When a Sb substitutional on Sn in stannite-type copper cadmium tin sulfide (Δμ at the growth limit of lowest defect ΔHf) is calculated with r2SCAN with HSE06 band edges, the energy of defect formation with the Fermi level at the gap centre is 0.82 eV. We ran r2SCAN+rVV10 on the (100) surface plane of HgCd2Te2Se (Cmc21, no. 36) (terminated by Te over Cd) and found that its half the trace of the surface stress tensor (tensile positive) is 0.6 N/m. We ran HSE on Y on Hf's site next to interstitial H in monoclinic HfO2 (P21/c) (remark: the host may rearrange around Y_Hf(+1)) and found that its binding energy of the complex (positive means attraction) for Fermi level at the host's own trapped hole's level is 0.06 eV. When a native Ta interstitial in BiTa7O19 (P-6c2, no. 188) is calculated with r2SCAN with HSE06 band edges (remark: further charges may be stable), the no. of unpaired electrons for defect charge +5 is 0.00, the no. of unpaired electrons for defect charge +4 is 1, the no. of unpaired electrons for defect charge +3 is 0.00 and the no. of unpaired electrons for defect charge +1 is 0.00. When the (001) surface plane of Cd3BeTe4 (I-42m, no. 121) (terminated by a half-occupied layer of Cd over 2 Te) is calculated with r2SCAN+rVV10, the E_surf is 0.54 J m-2. We ran r²SCAN on a vacancy of Zr next to interstitial H in HfZrO4 (Pc) (an ordered alloy) (remark: v_Zr–H_i(-5) may not be converged; v_Zr can rearrange into a lower defect) and found that its binding energy of the complex (positive means attraction) for Va_Zr⁴⁻ + H_i⁻ ⇌ (Va_Zr–H_i)⁵⁻ is 0.15 eV. We ran r²SCAN on the (0001) surface plane of SrCa2LaAu4 (R-3m, no. 166) (terminated by a half-occupied layer of Sr over Au) and found that its E_surf is 0.76 J m-2. We ran HSE on a configurationally random alloy of CdxMg1−xGeAs2 (x = 0.75) (I-42d, no. 122) and found that its calculated band gap bowing parameter is 0.02 eV. We ran DD-RSH-CAM on a N-on-Si antisite defect in alpha-calcium silicon nitride (8c position, (x, y, z) = (0.23, 0.52, 0.81)) (remark: further charges may be stable) and found that its (2−/3−) thermodynamic transition level above the valence band edge is 3.44 eV and its (2−/3−) thermodynamic transition level below the conduction band edge is 2.01 eV. We ran r2SCAN with HSE06 band edges on a native O interstitial in KScO2 (R-3m, no. 166) (Δμ at the growth limit of lowest defect ΔHf) (remark: further charges may be stable) and found that its energy of defect formation with the Fermi level at the gap centre is 2.84 eV. When a self-trapped hole (STH) in CaMg2As2 (P-3m1, no. 164) is calculated with r²SCAN (remark: no self-trapped carrier was found), the self-trapping energy EST is 0.00 eV. We ran r²SCAN on the (10-10) surface of BaSn3O4 (P-62c) (ending in Sn over BaO, from the bulk band edges) and found that its ionization energy is 4.56 eV. We ran r2SCAN+U on the (110) surface plane of LaMn2O5 (Pbam, no. 55) (terminated by Mn over 2 O, La and 3 O, from the bulk band edges) and found that its electron affinity (EA) is 3.22 eV. When the (210) surface plane of ullmannite-type BiIrS (terminated by Ir over Bi2S2, from the bulk band edges) is calculated with r²SCAN, the electron affinity (EA) is 3.88 eV. We ran HSE on Zn vacancy in ZnInAsTe (R3m) (remark: further charges may be stable) and found that its (2+/2−) thermodynamic transition level above the valence band edge is 0.14 eV and its (2+/2−) thermodynamic transition level below the conduction band edge is 0.87 eV. We ran r²SCAN on the (01-12) surface of LiCa3OsO6 (R-3c) (ending in half a plane of LiCa over O, from the bulk band edges) and found that its electron affinity (EA) is 1.30 eV. When an Al substitutional on Mg in Mg2TeS (P3m1, no. 156) (on the 1b lattice site, (x, y, z) = (1/3, 2/3, 0.44)) is calculated with HSE, the (+/0) thermodynamic transition level above the valence band edge is 2.33 eV and the (+/0) thermodynamic transition level below the conduction band edge is 0.07 eV. We ran r2SCAN with HSE06 band edges on Sb on Sn's site in CaSnF6 (R-3) and found that its FWHM at 300 K of the luminescence from hole capture by a centre of charge 0 is 0.93 eV. When a neutral Ge vacancy in GeSi7O16 (P3121) (Ge-rich) is calculated with r²SCAN, the net moment change is 0.0 μ_B. When Mg on B's site next to Mg on B's site in h-BN (P63/mmc) is calculated with HSE (remark: Mg_B–Mg_B can rearrange into a lower defect), the binding energy of the complex (positive means attraction) for Fermi level in the middle of the gap is 0.99 eV, the binding energy of the complex (positive means attraction) for Fermi level at the conduction band minimum is 0.55 eV and the binding energy of the complex (positive means attraction) for neutral pair from neutral constituents is 2.84 eV. When Cd vacancy in Cd2SnGeP4 (I-4) (site 2c at 0 0.5 0.25) is calculated with DD-RSH-CAM (remark: further charges may be stable), the (2+/2−) thermodynamic transition level above the valence band edge is 0.52 eV and the (2+/2−) thermodynamic transition level below the conduction band edge is 0.91 eV. We ran r2SCAN+rVV10 with HSE06 band edges on Al on Ga's site in GaAlSb2 (I-42d) (in the growth that favours it most) and found that its energy of defect formation with the Fermi level at the gap centre is 0.01 eV. We ran r²SCAN on the (011) surface of FeGaAl (Pmmm) (ending in GaAl over Fe and, on the other side, ending in Fe over GaAl) and found that its mean surface excess energy per unit area is 1.87 J m-2 and its mean surface stress (fxx + fyy)/2 (tension positive) is -0.4 N/m. We ran HSE on In on Ba's site in Ba2In2O5 (Ima2) and found that its (+/0) thermodynamic transition level above the valence band edge is 2.17 eV and its (+/0) thermodynamic transition level below the conduction band edge is 0.02 eV.